DFT-r2SCAN predicts that TaSiC2 (P-4m2) has a ΔHf of 0.11 eV per atom.